Calculated properties

β-Si$_3$N$_4$(0001) terminated with 6.0 NH$_2$ and 6.0 NH groups per nm², reaction N-H* + SiH3(NEt2) → N-SiH3* + HNEt2 (first ligand exchange), in-plane supercell area of 1.50 nm² | r2SCAN+rVV10 | length of the newly formed Si–N bond in the product 1.71 Å